{"formula": "ZrPtZnIn", "case": "(110)-oriented slab, thickness ≈ 9 Å, Cd substituted for the outermost In", "xc": "DFT-PBEsol", "WF [eV]": 4.38}